Calculated properties

| Crystal | Case | Theory | Strain energy [meV per atom] | Average of the two in-plane principal stresses (tension taken as positive) [GPa] |
|---|---|---|---|---|
| orthorhombic Ni₃Sn₂ | ε_biax = -1% in the (001) plane | PET-MAD-S 1.6 (machine-learned potential) | 2.380 | -2.625 |